Within r2SCAN+rVV10, a free-standing (111) film of 2 cation layers cut from polar orthorhombic (Pca21) HfO2 (polar axis c, in-plane lattice relaxed, with areas as cut, bare, faces named by its polarization as cut) (remark: not checked against measurements; the film left that phase as it relaxed, and what it became depends on the search) is found to have an avg. O bond length (O CN = 3, negative polar face) of 2.11 angstrom, a mean net atomic charge from Bader analysis for oxygen bonded to 3 cations on the face at the negative end of the polarisation of -1.31 e, an avg. O bond length (O CN = 4, negative polar face) of 2.16 angstrom and a mean net atomic charge from Bader analysis for oxygen bonded to 4 cations on the face at the negative end of the polarisation of -1.34 e.